{"compound": "C substituting for O near the a-SiO2/a-InGaZnO4 interface", "system": "at a depth of 4.0 Å in amorphous InGaZnO4 from interface 1", "method": "HISS", "remark": "one site in one model; one charge is only metastable; includes a wider rearrangement of the stack; an unsure charge correction; the same calculation in HSE06 missed its lab check", "thermodynamic transition level ε(+6/+5) relative to the valence band maximum of amorphous InGaZnO4 [eV]": 5.61}
{"compound": "In substituting for Hf near the a-HfO2/a-InGaZnO4 interface", "system": "1.5 Å deep in the a-HfO2 layer measured from interface 1, bonded to 6 O", "method": "TASK", "remark": "one site in one model; a metastable level in HSE06; includes a wider rearrangement of the stack; involves a charge at which the stack's own anions bond to each other; not converged with the cell's size; the same calculation in HSE06 missed its lab check", "thermodynamic transition level ε(+1/0) relative to the valence band maximum of amorphous InGaZnO4 [eV]": 1.19}
{"compound": "Cu on Ga's site near the interface of amorphous Al2O3 on amorphous InGaZnO4", "system": "0.5 Å into the amorphous InGaZnO4 from interface 2, at a site bonded to 5 O", "method": "HSE06", "remark": "one site in one model; one charge is only metastable; the glass itself may hold the carrier", "thermodynamic transition level ε(-1/-2) relative to the valence band maximum of amorphous InGaZnO4 [eV]": 3.16, "E_CBM(a-InGaZnO4) − ε(-1/-2) [eV]": -0.54, "thermodynamic transition level ε(-1/-2) relative to the valence band maximum of amorphous Al2O3 [eV]": 3.04, "E_CBM(a-Al2O3) − ε(-1/-2) [eV]": 2.40}